DFT results

Crystal	Symmetry	System	Functional	Remark	Result
interstitial H in amorphous InGaZnO4 (cooled at 270 K/ps)	-	charge +1, as a hydroxyl whose O is bonded to Ga at 1.89 Å, In at 2.27 Å, Ga at 2.31 Å, with the next O 1.67 Å from H	DFT-r2SCAN	a learned potential made the glass; this method's wavenumbers just missed their lab check	O-H stretching vibration wavenumber without anharmonic correction 2969 1/cm; d_O-H 1.002 angstrom; q<sub>Bader</sub>(H) 0.63 e
isolated neutral Pb–Bi atom pair	-	spin-polarized (unrestricted), lowest state found	scalar-relativistic MP2	unlike r2SCAN's	number of unpaired electrons (n<sub>α</sub> − n<sub>β</sub>) at r = 0.9 Å 3
clean tungsten (110) surface	-	tetrakis(dimethylamido)molybdenum adsorbed on a full inhibitor layer of bis(dimethylamino)dimethylsilane (bound by SiMe2(NMe2)2 → SiC4H12N* + C2H6N*; 1.3 per nm²), A = 1.48 nm² per cell	rev-vdW-DF2//r2SCAN+rVV10	not checked against measurements	molecular adsorption energy, E(surface + molecule) − E(surface) − E(molecule) -0.57 eV
cyclo[CH(CH<sub>2</sub>CH<sub>3</sub>)CH<sub>2</sub>CH<sub>2</sub>CH<sub>2</sub>CH<sub>2</sub>](ads) on Ir(211)	-	-	rev-vdW-DF2	this method missed its lab check on binding energies	harmonic Gibbs free energy of adsorption at 10 Pa and 200 °C 0.20 eV; harmonic Gibbs free energy of adsorption at 10 Pa and 300 °C 0.47 eV; harmonic Gibbs free energy of adsorption at 10 Pa and 400 °C 0.73 eV
9R Li	R-3m	(11-20) top surface, current along [1-100], single crystal with fully diffuse surfaces	r2SCAN + a Boltzmann size-effect model	-	thin-film resistivity at 295 K and 5 nm thickness 20.4 uOhm cm; thin-film resistivity at 295 K and 10 nm thickness 14.8 uOhm cm; thin-film resistivity at 295 K and 20 nm thickness 11.8 uOhm cm
F-covered monoclinic ZrO<sub>2</sub>(-111), 18.0 F atoms/nm²	-	reaction Zr(NMe2)3* + F* + Ga(NMe2)3(g) → Zr(NMe2)4* + GaF(NMe2)2(g) at a top Zr atom (originally bonded to already come out onto the surface, 6.4 Å from its site, and has 6 F), restructured surface, 1.33 nm² supercell	HSE06-D3(BJ)//r2SCAN+rVV10	not checked against measurements; a state may be metastable; includes a rearrangement of the surface; the surface has many rebuilt forms, and lower ones may exist; the surface is metastable, as it has a lower form	ΔE of ligand uptake 0.10 eV
CF3 adsorbed on Ru(0001), with a quarter layer of O in hcp hollows (2×2)	-	coverage 0.99 per nm², intact	vdW-DF2	not checked against measurements	E<sub>ad</sub> (negative values indicate attraction to the surface) -1.94 eV
gas-phase reaction SiMe3 → SiMe2 + Me	-	-	CCSD(T)//PBE0-D3(BJ)	-	bond dissociation enthalpy, ΔH_298 260.0 kJ mol⁻¹
(2×1) phase of H-covered Ge(001)	-	reaction PH3(g) + H* → PH2* + H2(g) (exchange with a surface group; the two bonds swap partners) at a surface Ge atom, A = 2.56 nm² per surface cell	RPBE//r2SCAN+rVV10	not checked against measurements	activation energy with respect to the adsorbed reactant 1.95 eV; E<sub>TS</sub> relative to separated reactants 2.15 eV; reverse activation energy from the adsorbed products 2.24 eV; overall barrier height, largest energy difference between any state and a later, higher one, counting desorption 2.15 eV
Si-terminated NiSi<sub>2</sub>(111): SiCl<sub>2</sub>OC(CH<sub>3</sub>)(CHC(CH<sub>3</sub>)(O))* -> SiClOC(CH<sub>3</sub>)(CHC(CH<sub>3</sub>)(O))* + Cl*	-	-	rev-vdW-DF2	-	d<sub>TS</sub>(Si-Cl), breaking bond 2.42 angstrom; abs(ν<sub>imag</sub>) at the TS, rigid slab 48 1/cm; q<sub>ads</sub>(TS), net Bader charge -1.64 e; ZPE difference between transition state and initial state -0.02 eV
hydroxylated bixbyite In2O3(111), with 3.4 bridging OH per nm², after adsorbing 3.4 HCl per nm²	-	removal of one surface atom as InCl3(g), 1.78 nm² cell	r2SCAN+rVV10	not checked against measurements; a rebuilt layer, which a real surface needn't reach; an upper bound	lowest removal energy found among the sites, with any ligands supplied by the surface 4.37 eV
m-ZrO<sub>2</sub> (011) slab in vacuum (P21/c, 8 cation layers)	-	with 3 NH in place of 3 O per face in a 38 Å² surface unit cell	r2SCAN+rVV10	not checked against measurements; sensitive to the arrangement of H	abs(E<sub>vac</sub>(top face) − E<sub>vac</sub>(bottom face)) 0.00 eV; IP − IP_bare (each from the bulk valence band edge and averaged over both faces) -0.63 eV
gas-phase reaction BMe2F → BMe2 + F	-	-	a collision-limit estimate on PBE0-D3(BJ)	not checked against measurements	log10 of the upper-bound first-order rate constant (s⁻¹) in the high-pressure limit at 200 °C -58.3; log10 of the upper-bound first-order rate constant (s⁻¹) in the high-pressure limit at 300 °C -45.0; log10 of the upper-bound first-order rate constant (s⁻¹) in the high-pressure limit at 400 °C -35.7
AlCl3 on pristine cubic (bixbyite) Y2O3(111)	-	coverage 0.52 per nm², reacted: split into AlCl2 (on O and Y) and Cl (on Y), 1 Al-Cl bond opened	r2SCAN+rVV10	not checked against measurements; counts from the monomer, though the vapour can be largely dimers; other products may be lower	adsorption energy of the reacted state relative to the gas-phase molecule (negative if exothermic) -4.56 eV
Co5 cluster adsorbed on monolayer WS<sub>2</sub>	-	lowest-energy 3D or upright configuration	r2SCAN+rVV10	-	minimum Co-Co interatomic distance in the cluster 2.30 angstrom; nearest-neighbor distance to a surface S atom 2.07 angstrom; q<sub>B</sub>(cluster) 1.24 e; net spin magnetisation of the cluster by Hirshfeld partitioning 7.5 μB; E<sub>adh</sub> (vs. isolated cluster at its as-adsorbed geometry, positive if bound) 3.94 eV
cubic zinc-blende Al<sub>0.75</sub>Sc<sub>0.25</sub>N with Ti substituted on 12.5% of the cation sites and 4.17% of the cation sites left vacant for charge compensation	-	σ = 0, single SQS configuration, Al<sub>28</sub>Sc<sub>12</sub>Ti<sub>6</sub>N<sub>48</sub>	DFT (LDA)	not checked against measurements	unit-cell dimension a 4.499 angstrom
clean (111) surface of platinum	-	one impact of a neutral 6.8 eV Xe atom, approach at 45° from perpendicular, extrapolated incoming path passing two first-layer Pt atoms at 1.71 and 0.47 Å, target temperature 0 K, depth increasing inward from the highest host atom	r2SCAN molecular dynamics	one trajectory, not a mean	substrate kinetic energy E<sub>k</sub> at 379.7 fs 1.10 eV
polar orthorhombic (Pca21) ZrO2 with Y on 6.25% of the cation sites and compensating vacancies on 1.56% of the O sites	-	(001) film at +2% biaxial strain, one quasi-random Zr30Y2O63 cell	DFT-PBEsol	not checked against measurements	unit-cell dimension a 5.371 angstrom; cell length b 5.167 angstrom; c-axis lattice parameter 5.037 angstrom
amorphous In-Ga-Zn oxide (In:Ga:Zn = 2:3:1)	-	nearest metal to an H on metal at interstitial H (charge -1)	r2SCAN ΔSCF	not checked against measurements; a learned potential made the glass; without the cell's charged background, about 0.2 eV higher per unit of positive charge; most sites include a lasting rearrangement of the glass; most sites probably have a lower form	Ga 2p core-level shift (CLS) averaged over 4 Ga sites and referenced to the mean Ga binding energy in the defect-free film -0.27 eV; minimum Ga 2p core-level binding-energy shift over 4 Ga sites (relative to the Ga mean in the defect-free film) -0.42 eV; Ga 2p chemical shift with respect to the average Ga 2p binding energy in the defect-free film, highest of 4 sites where that atom is gallium -0.10 eV
gaseous La(tBu)Cl2	-	name: (tert-butyl)dichlorolanthanum	B2GP-PLYP-D3(BJ)//ωB97X-D3(BJ)	not checked against measurements	vertical ionisation energy (VIE) 7.74 eV; adiabatic ionization energy (AIE) including structural rearrangement of the cation 6.94 eV; EA_v 0.93 eV; adiabatic electron affinity (AEA) 1.04 eV; vertical detachment energy (VDE) of the anion 1.11 eV
amorphous phase of In-Ga-Zn-O with 3:1:2 cation stoichiometry	-	O atom (bonded to 3 In and 1 Zn; 2.50 Å from the defect) at interstitial H (charge +1; as a hydroxyl; nearest metals Zn at 2.5 Å, In at 2.5 Å, Zn at 2.7 Å, In at 2.8 Å and Ga at 3.5 Å)	DFT-r2SCAN	not checked against measurements; a learned potential made the glass; includes a lasting rearrangement of the glass; without the cell's charged background, about 0.2 eV higher per unit of positive charge; with the core hole its sign may differ	initial-state ΔBE(O 1s) vs. the O mean in the defect-free film -0.32 eV; O 1s binding energy shift without final-state effects, relative to the same atom in the absence of the defect 0.22 eV
amorphous InZnO_x (In/Zn = 5/1)	-	In atom (with a share of the trapped electrons; neighbours O at 2.12, 2.16 and 2.23 Å; nearest metal In at 2.84 Å; 2.12 Å from the defect) at an O vacancy (charge 0; the missing O was bonded to 4 In; nearest metals In at 2.1 Å, In at 2.2 Å, In at 2.6 Å, In at 2.7 Å and Zn at 3.3 Å)	HSE06 ΔSCF on r2SCAN geometries	not checked against measurements; a learned potential made the glass; the structure isn't a minimum in HSE06	In 3d BE shift vs. mean In BE of the defect-free film -0.01 eV
cubic cadmium(II) sulfide	F-43m, cubic	γ-line for a rigid shift of 1/2[110] on the (001) plane, glide plane in the 1.47 Å interlayer gap	DFT-r2SCAN	not checked against measurements	unstable stacking energy, atoms relaxed laterally as well as along the fault normal 1167 mJ/m²; normalized displacement at the GSFE curve maximum, with sideways relaxation also allowed 0.5
gaseous Ru(chd)(CO)3	-	name: tricarbonyl(1,3-cyclohexadiene)ruthenium	ωB97X-D3(BJ)	-	Hirshfeld charge q(Ru) 0.29 e; Hirshfeld charge on the 1,3-cyclohexadiene ligand -0.13 e; least positive Hirshfeld partial charge among the CO ligands -0.05 e; highest q<sub>Hirshfeld</sub> among the carbonyl ligands -0.04 e
gallium monoarsenide	-	interstitial Al diffusion, path: the lowest for long-range travel, charge +3	DFT-HSE06	the same calculation in r2SCAN missed its lab check	ΔP<sub>min</sub>, lowest principal value of the transition-state elastic dipole tensor less the orientational average of the ground-state one (P > 0 for expansion) -1.0 eV; intermediate principal value of the saddle-point elastic dipole tensor relative to the orientation-averaged ground state (positive = expansive) 0.5 eV; ΔP<sub>max</sub>, largest principal elastic dipole of the transition state after subtracting the orientation-averaged ground-state dipole (positive for dilatation of the crystal) 0.5 eV
aqueous cleavage of the Si-O bond of Si(OH)2-O in the ring Si(OH)2O(SiH2O)3 (a cluster model of SiO2) by acid hydrolysis with H3O⁺	-	3 extra explicit H2O, [etchant] = 1 M, associative pathway	ωB97M-V/C-PCM//B3LYP-D4	this method missed its lab check; probably too high, as the hydronium must stay beside the bond	free energy of the pre-reaction complex with respect to the isolated reactants at 25 °C 42.9 kJ mol⁻¹; ΔG(INT1, adduct) at 25 °C relative to separated reactants 97.5 kJ mol⁻¹; G(INT2, adduct) − G(separated reactants) at 25 °C 89.5 kJ mol⁻¹; ΔG(TS3, Si–O cleavage + H transfer) vs. separated reactants at 25 °C 89.1 kJ mol⁻¹; ΔG<sub>PC</sub> relative to isolated reactants (T = 25 °C) 62.6 kJ mol⁻¹
amorphous SiO<sub>2</sub> after drying, with exposed, strained Si and a free OH coverage of 1.4 per nm²	-	MoCl5 adsorbed on a full inhibitor layer of (dimethylamino)trimethylsilane (bound by SiMe3(NMe2) → SiC3H9* + C2H6N*; 0.7 per nm²), A = 1.45 nm² per cell	optB88-vdW//r2SCAN+rVV10	not checked against measurements; one patch of a glass that a learned potential made; the slab has a lower form	molecular adsorption energy, E(surface + molecule) − E(surface) − E(molecule) -1.13 eV
monoclinic hafnium dioxide	P2<sub>1</sub>/c, monoclinic	interstitial Mo atom, overall spin moment 2 μB when the defect charge is +4, 1 μB when it is +3	HISS	the spin is unsure; an unsure charge correction; this method missed its lab check	charge-state transition level (3+/4+) referenced to the VBM 2.44 eV; charge-state transition level (3+/4+) under the CBM 4.13 eV
Ru2Al3	I4/mmm	interstitial Cl, under 1 bar of Cl2, if no compound forms	r2SCAN+rVV10 on rescaled r2SCAN geometries	not checked against measurements	common logarithm of the equilibrium Cl-to-host atom ratio in solid solution at 100 °C -61.0; common logarithm of the equilibrium Cl-to-host atom ratio in solid solution at 400 °C -36.2; common logarithm of the equilibrium Cl-to-host atom ratio in solid solution at 800 °C -24.7
gas-phase reaction SiI3N(CH3)2 → SiIN(CH3)2 + I2	-	-	transition-state theory on PBE0-D3(BJ) with Lindemann falloff	the same calculation in ωB97M-V missed its lab check on main-group rates; the saddle lies below the separated products	log10(k/s⁻¹) at 300 °C and 100 Pa N<sub>2</sub> -10.0
the gas-phase dissociative ionization e⁻ + RuO2H2 → Ru(O)H2⁺ (rearranged) + O + 2 e⁻	-	-	r2SCAN-D4//ωB97X-D3(BJ)	not checked against measurements	thermodynamic threshold (T = 0 K) 13.92 eV
reaction GeHBr<sub>2</sub>(g) + e⁻ → GeHBr(g) + Br⁻(g)	-	-	r2SCAN-D4//ωB97X-D3(BJ)	not checked against measurements	thermodynamic threshold (T = 0 K) -1.05 eV